| Crystal | Symmetry | Functional | Optical absorption per unit volume of a small spherical particle in water between 400 and 700 nm [μm²/μm³] | Optical absorption per unit volume of a small spherical particle in water between 700 and 1350 nm [μm²/μm³] |
|---|---|---|---|---|
| Rh$_{2}$NbGa | I4/mmm | r2SCAN | 7.9 | 4.0 |